Calculated properties

At the r2SCAN level, AuGeP (R3m) shows a bulk modulus K of 77 GPa.

At the r2SCAN level, MnCoIr$_{6}$ (P4/mmm) shows a bulk modulus K of 300 GPa.

At the r2SCAN level, TbNiB4 (I4/mmm) shows a bulk modulus K of 198 GPa.

According to r2SCAN, TaMnRuGe (F-43m) has a bulk modulus K of 258 GPa.

According to r2SCAN, MgGa (I4$_{1}$/a) has a bulk modulus K of 57 GPa.

At the r2SCAN level, YCu$_{4}$Al$_{2}$ (I4/mmm) shows a bulk modulus K of 120 GPa.

At the r2SCAN+rVV10 level, Cs$_{2}$Y$_{2}$PuS$_{6}$ (C2/m) shows a bulk modulus K of 37 GPa.

At the r2SCAN level, Zr$_{6}$P$_{2}$N (C2/m) shows a bulk modulus K of 147 GPa.

According to r2SCAN, Ca$_{2}$ZnWO$_{6}$ (C2/m) has a bulk modulus K of 155 GPa.

According to r2SCAN, Ni$_{3}$PdGe$_{4}$ (Pm) has a bulk modulus K of 146 GPa.

At the r2SCAN+rVV10 level, Cu2MgGeTe4 (I-42m) shows a bulk modulus K of 53 GPa.

At the r2SCAN level, SrCa$_{2}$Ge$_{4}$ (Immm) shows a bulk modulus K of 48 GPa.